Calculated properties

[HSE06] Al6Ba3O16Si2 (#5): computed min. direct gap = 6.10 eV, computed Eg (with SOC) = 5.96 eV
[HSE06] GaGe2LiN4 (#82): computed min. direct gap = 3.84 eV, crystallographic density Dx = 5.30 g/cm3
[r2SCAN] F6SnTi (#9): crystallographic density Dx = 3.95 g/cm3, formation energy ΔEcp relative to the most competing phases = 8 meV atom⁻¹, atomization energy per atom = 4.85 eV/atom
[r2SCAN] GaHf2TaO8 (I-42m): clamped-ion dielectric permittivity ε(∞) = 4.91, minimum optical phonon frequency at q = 0 = 69 cm^-1, highest phonon frequency at Γ with the non-analytical term correction = 758 cm^-1, average frequency ω_avg of the polar lattice vibrations = 147 cm^-1
[r2SCAN+U] CaMnO3 (#62), (011) face: surface formation energy = 1.5 J m⁻²
[DD-r2SCANH with spin-orbit coupling] GaO (#194): computed band-gap energy = 3.0 eV
[r2SCAN+U] FeGeK2O4 (#82): ΔEf = -1.9 eV/atom
[r2SCAN] BaGaZn3 (#107): crystallographic density Dx = 6.11 g/cm3, formation energy ΔEcp relative to the most competing phases = 54 meV atom⁻¹, atomization energy per atom = 2.15 eV/atom, density of states at the Fermi energy = 0.50 per eV per atom
[r2SCAN+rVV10] F20Pb7Sb2 (#12): static relative permittivity = 39
[r2SCAN] B4MgMn (#55): largest local moment = 1.71 Bohr magnetons, saturation magnetic polarisation Js = 0.00 T, spin polarization ratio at the Fermi energy (absolute value) = 0.00 %, energy change from FM to the most stable non-FM ordering = -51 meV per magnetic atom
[r2SCAN] BaO6RbWY (#131): volume = 15 Å³/atom
[r2SCAN] Cs2NaCoPd3Te6 (R-3m): net magnetization = 0.0 Bohr magnetons per atom
[r2SCAN+rVV10] MnReTa2 (#225): modulus of rigidity (G) = 139 GPa, Young's modulus E = 357 GPa
[r2SCAN] Be2GeP4Sn (#82), (110) face: surface formation energy = 1.0 J m⁻²
[r2SCAN] LiSr2AlBi2H2 (P-4m2), (112) surface: surface formation energy = 0.6 J m⁻²
[r2SCAN] AcO3Tl (#11): net magnetization = 0.0 Bohr magnetons per atom